Computed values

With r2SCAN+rVV10, we obtain for a surface Ir atom (bonded to 9 Ir, and to Cl of the adsorbate; level with the adsorbate-free surface's top heavy atom; one of 6 alike) beside reacted SnCl4 (split into Cl3Sn (on Ir) and Cl (on Ir)) on adsorbate-free Ir (111) facet (adsorbate coverage of 0.98 per nm²) (remark: other products may be lower) a lower end of the Ir–Ir bond-length range of 2.64 Å, a longest Ir–Ir bond of 2.78 Å and a surface–adsorbate Ir–Cl bond length of 2.50 Å.